Calculated properties

PET-OMat-S (machine-learned potential) run on cubic cadmium lead selenide Cd3PbSe4 in Pm-3m (remark: doubtful: the cell and its end members may not have kept one structure) finished: energy of mixing from PbSe and CdSe in the Fm-3m structure = 37.21 meV/atom
PET-OMat-S (machine-learned potential) run on CdPb3Se4 in Pm-3m (remark: doubtful: the cell and its end members may not have kept one structure) finished: energy of mixing from PbSe and CdSe in the Fm-3m structure = 35.05 meV/atom